r²SCAN predicts that PbHg2ZnTe3S in Pmm2 has a theoretical band gap E_g of 0.6 eV.
r2SCAN-L predicts that HfRu2B2 (hafnium ruthenium boride) in I4/mmm, tetragonal (at p = 4 GPa) has a theoretical band gap E_g of 0.0 eV.
TASK predicts that Al2GaAs3 in R3 has a theoretical band gap E_g of 2.2 eV.
HSE06 gives half-Heusler TiPtSn in F-43m, cubic a theoretical band gap E_g of 1.3 eV.
HSE06 gives CuAg2C3N3S3 in Cm (+1.2% biaxial strain in the (001) plane) a theoretical band gap E_g of 3.2 eV.
OFR2 gives VMoF6 (vanadium molybdenum fluoride) in R-3, rhombohedral a theoretical band gap E_g of 0.4 eV.
PBEsol gives Hf4AuSiC2 in P-6m2 a theoretical band gap E_g of 0.0 eV.
HSE06 predicts that 4H-ZnS in P63mc has a theoretical band gap E_g of 3.4 eV. Experiment gives it a band gap of 3.85 eV (4H).
MVS predicts that ordered GaTe0.125Se0.875 in P3m1, trigonal (under uniaxial strain of +1.5% in the [11-20] direction) has a theoretical band gap E_g of 1.6 eV.
RS-DDH predicts that cadmium telluride (CdTe) (under uniaxial strain of +1% in the [001] direction) has a theoretical band gap E_g of 1.3 eV. Measurements on unstrained CdTe (zinc blende, F-43m) find a band gap of 1.5 eV.
TPSSh predicts that La4S2TeSeH4 in C2/m, monoclinic (+2.4% equibiaxial strain in (001)) has a theoretical band gap E_g of 2.6 eV.
optPBE-vdW predicts that W3Ge (tungsten germanide) in P4/mmm, tetragonal has a theoretical band gap E_g of 0.0 eV.